Computed values

| Crystal | Symmetry | Method | Electron effective mass [m_e] |
|---|---|---|---|
| AgSr2Br5 | C2/c, no. 15 | PBEsol | 0.31 |